First-principles data

We ran r²SCAN on HSE06 geometries on the point defect Pt_Ga in As1 Ga1 (charge -2, spin 1/2, about Cs symmetry, nucleus: As with 1 Pt at 2.42 Å and 3 Ga at 2.43 to 2.44 Å, 2.42 Å from the atom with the most spin) (remark: rough, as it's sensitive to the k-mesh) and found that its quadrupole coupling constant e²qQ/h of ⁷⁵As is -7.53 MHz.